DFT results

PuSb (space group P6_3/mmc) by HSE06 (remark: doubtful: it includes the strain energy of another functional's geometry) -> ΔE relative to Pm-3m -63.19 meV per atom
CoPtRu2Al4 (space group P4mm) by SevenNet-0 (machine-learned potential) -> volume 13 Å³ per atom
Mg3BN3 (space group P4/mmm), biaxially strained by +2% in the (001) plane, cell otherwise fixed by MACE-MPA-0 (machine-learned potential) -> strain energy per atom 5.877 meV per atom, average of the two in-plane principal stresses (tension taken as positive) 4.208 GPa
Nb4W3Mo2 (space group P-3m1) by PBEsol -> volume 16 Å³ per atom
NaInMoF6 (space group P312) by PBEsol -> ρ 3.666 g/cm3, mean nearest-neighbor separation 2.083 Å, unit cell dimension a 5.797 Å, c-axis lattice parameter 5.412 Å, average distance from the Mo site to its 6 nearest neighbors 1.962 Å
HfPd3Si4 (space group Pm) by SOGGA -> electronic density of states near the Fermi level (within about 0.2 eV) 0.338 states/eV per atom
TiMoTaC3 (space group C2/m) by TPSS -> reflectivity R(λ = 589 nm) 40.72 %, index of refraction at 589 nm 2.772, absorption index k at 589 nm 2.116, index of refraction at 193 nm 1.881, absorption index k at 193 nm 2.400
MnFe11Ag4Pd2Ni2 (space group I4mm) by PET-OMat-S (machine-learned potential) -> volume 13 Å³ per atom